First-principles data

| compound | space group | case | method | remark | surface energy [J m⁻²] |
|---|---|---|---|---|---|
| (100) MoPtNi2 surface | No. 119 | 7.3-Å-thick slab | HSE06 hybrid DFT | doubtful: it includes the strain energy of another functional's geometry | 2.70 |
| Ti4InGeN2 | P-6m2 | (11-20) surface, 4.5 Å film | PET-OMAD-S (machine-learned potential) | - | 2.01 |
| (010) LaYO4 surface | No. 8 | 4.0-Å-thick slab | r²SCAN+D3(BJ) | - | 1.18 |
| (110) BaScAgS2Se surface | No. 63 | 3.8-Å-thick slab | r2SCAN meta-GGA | - | 0.62 |
| (110) Hf4CN surface | No. 109 | 8.0-Å-thick slab | PET-MAD-S 1.6 (machine-learned potential) | - | 2.71 |
| (010) YO2 surface | No. 12 | 7.4-Å-thick slab | HSE06 hybrid DFT | - | 1.37 |
| TaCo2NiSi5 | P3m1 | (11-20) surface, 7.6 Å film | HSE06 hybrid DFT | doubtful: it includes the strain energy of another functional's geometry | 2.12 |
| Eu2PI | R-3m | (11-20) surface, 6.4 Å film | DFT (PBEsol) | - | 0.84 |
| BaLaAu4 | I-4m2 | (100) surface, 4.2 Å film | r²SCAN+SOC | doubtful: it includes the strain energy of another functional's geometry | 0.80 |
| (010) In4AlAs3Sb2 surface | No. 8 | 8.7-Å-thick slab | vdW-DF2 | doubtful: it includes the strain energy of another functional's geometry | 0.40 |
| (100) Ir3Ni surface | No. 139 | 3.7-Å-thick slab | HSE06 hybrid DFT | doubtful: it includes the strain energy of another functional's geometry | 2.98 |
| (100) ScCo4Sb2 surface | No. 136 | 7.3-Å-thick slab | DFT-LDA | doubtful: it includes the strain energy of another functional's geometry | 1.62 |
| (100) BaAg5Zn2 surface | No. 71 | 10.4-Å-thick slab | DFT (PBEsol) | - | 0.73 |
| MgZn5Se4Te2 | P31m | (10-10) surface, 12.4 Å film | HISS | doubtful: it includes the strain energy of another functional's geometry | 0.29 |
| (110) Gd2AgZn surface | No. 123 | 7.6-Å-thick slab | HSE06 hybrid DFT | doubtful: it includes the strain energy of another functional's geometry | 1.03 |
| Ta2Ni3Al | P63/mmc | (10-10) surface, 12.6 Å film | r2SCAN meta-GGA | - | 2.82 |